crystal & system & method & remark & result \\
\hline
amorphous In-Ga-Zn-O (In:Ga:Zn = 1:3:2) & Ga atom (bonded to 4 O; 2.80 Å from the defect) at an O vacancy holding two H (charge +2; as one H on metal and a hydroxyl; the missing O was bonded to 2 Ga and 2 Zn; nearest metals Zn at 1.5 Å, Ga at 1.9 Å, Zn at 2.2 Å, Ga at 2.3 Å and Ga at 3.3 Å) & LAK on r²SCAN geometries & such values missed their lab check; a learned potential made the glass; the sign means little, as η is near 1 & ⁷¹Ga NMR quadrupolar coupling parameter C_Q 16.9 MHz \\
amorphous In-Ga-O with In:Ga = 2:1 & Ga atom (bonded to 5 O; 3.53 Å from the defect) at an O vacancy holding one H (charge -1; as H on metal; the missing O was bonded to 2 In and 1 Ga; nearest metals Ga at 1.8 Å, In at 2.0 Å, In at 2.4 Å, In at 3.4 Å and In at 3.5 Å) & DFT (r2SCAN) & such values missed their lab check; a learned potential made the glass; it may ionize in a larger cell; metals trap two of the electrons, and in HSE06 such forms are almost never as stable as charge +1; includes a lasting rearrangement of the glass & ⁷¹Ga NMR quadrupolar coupling parameter C_Q 16.4 MHz; η$_Q$ 0.47 \\